Calculated properties

AcRhRuO6 (P312) was studied in r2SCAN, where its Curie Weiss temperature equals 4.3 K, its magnon bandwidth equals 141 meV, its spin wave stiffness equals 172 meV Å² and its exchange stiffness equals 1.1 pJ/m.
The point defect Sn_{Bi} in monoclinic bismuth molybdenum oxide (Bi14Mo5O36) (C2) (4c site (0.24, 0.0, 0.81), most favorable growth conditions for this defect) was studied in r2SCAN with HSE06 band edges, where its formation energy with Fermi level in mid gap equals 1.10 eV.